{"formula": "K2Li2SeTe", "sg": "P4mm", "xc": "HISS", "remark": "doubtful", "directionally averaged hole effective mass (harmonic mean) [m_e]": 0.761}
{"formula": "Cd2Si2P3As", "sg": "C2", "xc": "LDA", "directionally averaged hole effective mass (harmonic mean) [m_e]": 0.222}
{"formula": "half-Heusler TiPdGe", "xc": "AM05", "directionally averaged hole effective mass (harmonic mean) [m_e]": 0.835, "G_H [GPa]": 55.08, "Young's modulus E in the Hill approximation [GPa]": 147.1, "second-order elastic constant C11 [GPa]": 193.0, "second-order elastic constant C12 [GPa]": 126.8}
{"formula": "iridium indium sulfide IrInS", "sg": "Pmn21", "xc": "PBEsol", "directionally averaged hole effective mass (harmonic mean) [m_e]": 0.578, "G_H [GPa]": 71.14, "Young's modulus E in the Hill approximation [GPa]": 181.0, "Poisson's ratio from the Hill-averaged bulk and shear moduli": 0.272, "polycrystalline P-wave velocity [km s⁻¹]": 4.674}
{"formula": "lithium magnesium hafnium selenide Li2MgHfSe4", "sg": "P2/m", "xc": "PBEsol", "directionally averaged hole effective mass (harmonic mean) [m_e]": 0.399, "G_H [GPa]": 31.14, "Young's modulus E in the Hill approximation [GPa]": 76.92, "Poisson's ratio from the Hill-averaged bulk and shear moduli": 0.235, "polycrystalline P-wave velocity [km s⁻¹]": 4.020}
{"formula": "TlMgBiBr6", "sg": "P312", "xc": "AM05", "directionally averaged hole effective mass (harmonic mean) [m_e]": 1.557}
{"formula": "GaAl6P7", "sg": "R3m", "xc": "r²SCAN", "directionally averaged hole effective mass (harmonic mean) [m_e]": 0.376}
{"formula": "BiNbO4 (bismuth niobate)", "sg": "C2/c", "xc": "PBEsol", "directionally averaged hole effective mass (harmonic mean) [m_e]": 0.690, "G_H [GPa]": 55.83, "Young's modulus E in the Hill approximation [GPa]": 148.4, "Poisson's ratio from the Hill-averaged bulk and shear moduli": 0.329, "polycrystalline P-wave velocity [km s⁻¹]": 5.307}
{"formula": "B2Al2NP3", "sg": "C2", "xc": "vdW-DF3-opt2", "remark": "doubtful: the gap is so narrow that the bands may be inverted", "directionally averaged hole effective mass (harmonic mean) [m_e]": 0.285}
{"formula": "titanium tin platinum sulfide TiSnPtS6", "sg": "P3m1", "xc": "r²SCAN", "directionally averaged hole effective mass (harmonic mean) [m_e]": 1.459}
{"formula": "AgGa2AsSe2", "sg": "I-4m2", "xc": "HLE17", "directionally averaged hole effective mass (harmonic mean) [m_e]": 0.213}
{"formula": "Rb2HfBr4I2", "sg": "C2/m", "xc": "r²SCAN", "remark": "doubtful", "directionally averaged hole effective mass (harmonic mean) [m_e]": 3.596}
{"formula": "sodium lithium barium phosphide Na2Li2BaP2", "sg": "R-3m", "xc": "r2SCAN+D3(BJ)-ATM", "directionally averaged hole effective mass (harmonic mean) [m_e]": 0.545}
{"formula": "MgZnGe2P4", "sg": "I-4", "xc": "r2SCAN+SOC", "directionally averaged hole effective mass (harmonic mean) [m_e]": 0.264}
{"formula": "AcLaTl2Se2S2", "sg": "P2/m", "xc": "optB86b-vdW", "directionally averaged hole effective mass (harmonic mean) [m_e]": 0.374}
{"formula": "AlIn2GaTe2SeS", "sg": "Cm", "xc": "r2SCAN+D3(BJ)", "directionally averaged hole effective mass (harmonic mean) [m_e]": 0.391, "highest Γ-point phonon frequency of the simulation cell [cm^-1]": 372.8, "mixing energy relative to In3GaTe2SeS and Al3GaTe2SeS in the Cm structure [meV per atom]": 3.385}
{"formula": "MgGeS2", "sg": "R-3m", "xc": "AM05", "directionally averaged hole effective mass (harmonic mean) [m_e]": 0.633}
{"formula": "NaSrSCl", "sg": "R3m", "xc": "LDA", "directionally averaged hole effective mass (harmonic mean) [m_e]": 1.397}
{"formula": "potassium iridium sulfide KIrS2", "sg": "P-3m1", "xc": "r²SCAN", "directionally averaged hole effective mass (harmonic mean) [m_e]": 0.955}
{"formula": "CsNa2As", "sg": "R-3m", "xc": "r²SCAN", "directionally averaged hole effective mass (harmonic mean) [m_e]": 0.341}
{"formula": "LuInSb2O8", "sg": "Cm", "xc": "r2SCAN+D3(BJ)-ATM", "remark": "doubtful", "directionally averaged hole effective mass (harmonic mean) [m_e]": 7.099}
{"formula": "magnesium zinc sulfide Mg3ZnS4", "sg": "R-3m", "xc": "PBEsol", "directionally averaged hole effective mass (harmonic mean) [m_e]": 0.863}
{"formula": "NaTaF6 (sodium hexafluorotantalate)", "sg": "Fm-3m", "xc": "r²SCAN", "remark": "doubtful", "directionally averaged hole effective mass (harmonic mean) [m_e]": 5.300}
{"formula": "GaAl3P3Sb", "sg": "Pmm2", "xc": "OFR2", "remark": "doubtful", "directionally averaged hole effective mass (harmonic mean) [m_e]": 0.378}
{"formula": "Ca2AsN3", "sg": "Cmc21", "xc": "PBEsol", "directionally averaged hole effective mass (harmonic mean) [m_e]": 2.632, "G_H [GPa]": 47.66, "Young's modulus E in the Hill approximation [GPa]": 124.7, "highest Γ-point phonon frequency of the simulation cell [cm^-1]": 792.6, "Poisson's ratio from the Hill-averaged bulk and shear moduli": 0.308, "polycrystalline P-wave velocity [km s⁻¹]": 6.848}
{"formula": "barium strontium telluride BaSrTe2", "sg": "R3m", "xc": "r²SCAN", "directionally averaged hole effective mass (harmonic mean) [m_e]": 0.409}
{"formula": "Cs6OPo2", "sg": "P-3m1", "xc": "r2SCAN+D3(BJ)-ATM", "remark": "doubtful", "directionally averaged hole effective mass (harmonic mean) [m_e]": 1.221}
{"formula": "magnesium gallium tin arsenide MgGa2SnAs4", "sg": "I-42m", "xc": "PBEsol", "directionally averaged hole effective mass (harmonic mean) [m_e]": 0.072, "G_H [GPa]": 29.14, "Young's modulus E in the Hill approximation [GPa]": 75.08, "second-order elastic constant C11 [GPa]": 83.20, "second-order elastic constant C12 [GPa]": 46.11, "second-order elastic constant C13 [GPa]": 45.83}
{"formula": "Ba3Sb2 (tribarium diantimonide)", "sg": "P-3m1", "xc": "PBEsol", "remark": "doubtful: the gap is so narrow that the bands may be inverted", "directionally averaged hole effective mass (harmonic mean) [m_e]": 0.235}
{"formula": "indium sulfide InS3", "sg": "P1", "xc": "r2SCAN+D3(BJ)", "directionally averaged hole effective mass (harmonic mean) [m_e]": 1.847, "highest Γ-point phonon frequency of the simulation cell [cm^-1]": 463.2}
{"formula": "KSnAlF6", "sg": "P1", "xc": "PBEsol", "remark": "doubtful", "directionally averaged hole effective mass (harmonic mean) [m_e]": 2.147}
{"formula": "Ga2Si2O7", "sg": "C2/m", "xc": "TASK", "directionally averaged hole effective mass (harmonic mean) [m_e]": 1.770}